Simulation summary

| Compound | Space group | Case | Functional | Remark | Result |
|---|---|---|---|---|---|
| TiPt2S5Se | Cm | -0.75% uniaxial strain along [100] | r2SCAN+D3(BJ) | - | volume 19 Å³ per atom |
| VFeCoNi | Pmmm | - | MACE-MPA-0 (machine-learned potential) | - | shear modulus (Hill average) 113.5 GPa; Young's modulus (Hill average) 289.2 GPa; Poisson's ratio (Hill average) 0.274; longitudinal speed of sound in a polycrystal 6.637 km/s; transverse speed of sound in a polycrystal 3.705 km/s; elastic Debye temperature 547.8 K |
| orthorhombic C3H20N4Se10 | Fmm2 | with the lattice vectors of C3H20N4S10 | HSE06+D3 | - | calculated smallest direct gap 1.904 eV |
| CaTl2Bi2 | Cmcm | - | LDA | doubtful: it includes the strain energy of another functional's geometry | energy relative to the P63/mmc structure -137.2 meV/atom |